Calculated properties

## InSnAsSe [P3m1, #156]
an independent-particle absorption spectrum (r2SCAN+rVV10, shifted to HSE06's gap) results
computed absorption onset offset E_onset − Eg: 0.16 eV
optical birefringence at 589 nm: 0.715
n at 589 nm: 3.76

## Na4CaBi2 [P21/m]
an independent-particle absorption spectrum (r2SCAN, shifted to HSE06+D3's gap) results
computed absorption onset offset E_onset − Eg: 0.18 eV

## LaMgZnNbN4 [P31, #144]
an independent-particle absorption spectrum (r2SCAN, shifted to HSE06's gap) results
computed absorption onset offset E_onset − Eg: 0.51 eV
optical birefringence at 589 nm: 0.005
n at 589 nm: 2.64

## Be2In2Si2O7 [Pc, #7]
an independent-particle absorption spectrum (r2SCAN, shifted to HSE06's gap) results
computed absorption onset offset E_onset − Eg: 0.42 eV
optical birefringence at 589 nm: 0.344
n at 589 nm: 2.06

## pyrite-type silicon(IV) oxide, gap: own, wavelength: 193, thickness: 500
DFT-r2SCAN results
computed absorption onset offset E_onset − Eg: 0.01 eV
computed Kane energy parameter of the lowest vertical band-to-band transition: 6.68 eV
n at 193 nm: 1.93
optical birefringence at 193 nm: 0.000
experiment: SiO2 (amorphous, fused silica): refractive index 1.55 (at 200 nm); SiO2 (quartz, P3121): size of the birefringence 0.009 (amethyst quartz)

## GaSe [P-3m1]
an independent-particle absorption spectrum (r2SCAN, shifted to HSE06's gap) results
computed absorption onset offset E_onset − Eg: 0.31 eV
optical birefringence at 589 nm: 0.062
n at 589 nm: 2.95
experiment: GaSe (phase not stated): size of the birefringence 0.35 (single crystal, approximate), refractive index 3 (at 514 nm, coarsely rounded value)

## Li2Sr5Ca10Si4S18 [P3m1, #156]
an independent-particle absorption spectrum (r2SCAN+rVV10, shifted to HSE06's gap) results
computed absorption onset offset E_onset − Eg: 0.26 eV
optical birefringence at 589 nm: 0.061
n at 589 nm: 2.37

## Ba2CaMg2As2F4 [I4/mmm, #139], gap: HSE06, wavelength: 193, thickness: 500
an independent-particle absorption spectrum (r2SCAN, shifted to HSE06's gap) results
computed absorption onset offset E_onset − Eg: 0.83 eV
n at 193 nm: 1.04
optical birefringence at 193 nm: 0.045

## Cu2ZnSiTe3S [Cm]
an independent-particle absorption spectrum (r2SCAN, shifted to HSE06's gap) results
computed absorption onset offset E_onset − Eg: 0.30 eV
optical birefringence at 589 nm: 0.496
n at 589 nm: 3.35

## Hg2CdSeS2 [Cmc21, #36]
an independent-particle absorption spectrum (r2SCAN+rVV10, shifted to HSE06's gap) results
computed absorption onset offset E_onset − Eg: 0.04 eV
optical birefringence at 589 nm: 0.022
n at 589 nm: 2.73

## HfTiMoO7 [Cmcm, #63], gap: HSE06, wavelength: 589, thickness: 500
an independent-particle absorption spectrum (r2SCAN, shifted to HSE06's gap) results
computed absorption onset offset E_onset − Eg: 0.74 eV
n at 589 nm: 2.64
optical birefringence at 589 nm: 0.737

## W2SiTeSe5 [P2]
an independent-particle absorption spectrum (r2SCAN+rVV10, shifted to HSE06's gap) results
computed absorption onset offset E_onset − Eg: 0.00 eV
optical birefringence at 589 nm: 0.905
n at 589 nm: 3.34

## Ga4Ge3SiSe4 [R-3m, #166]
an independent-particle absorption spectrum (r2SCAN+D4, shifted to HSE06's gap) results
computed absorption onset offset E_onset − Eg: 0.16 eV
optical birefringence at 589 nm: 0.013
n at 589 nm: 3.26

## Tl4CdNb2O8 [C2, #5]
an independent-particle absorption spectrum (r2SCAN, shifted to HSE06's gap) results
computed absorption onset offset E_onset − Eg: 0.11 eV
optical birefringence at 589 nm: 0.142
n at 589 nm: 2.16

## MgBeTi2V2O8 [P21, #4]
r2SCAN+U results
computed absorption onset offset E_onset − Eg: 0.00 eV
optical birefringence at 589 nm: 0.645
n at 589 nm: 2.12

## Hf3Ti7O20 [P2/c], gap: HSE06, wavelength: 589, thickness: 500
an independent-particle absorption spectrum (r2SCAN, shifted to HSE06's gap) results
computed absorption onset offset E_onset − Eg: 0.09 eV
n at 589 nm: 2.36
optical birefringence at 589 nm: 0.151